First-principles data

## AgCuKI₃ (Pmm2)
SCAN results
hole mass (harmonic mean over directions): 0.839 m_e

## bismuth antimonide (R3m), +4.5% (112̄0) biaxial strain
DFT (PBE) results
volume: 36.6 Å³/atom

## In₄AuCo₇ (P6̄m2), at a pressure of 8 GPa
DFT (PBEsol) results
density of states within about 0.4 eV of the Fermi level: 1.357 states/eV per atom
spin polarisation near the Fermi level: -64.56 %
largest spin moment on one atom: 1.490 μB

## HfSi₃C₂Ge₂ (P3m1)
PET-OMat-S (machine-learned potential) results
volume: 17.2 Å³/atom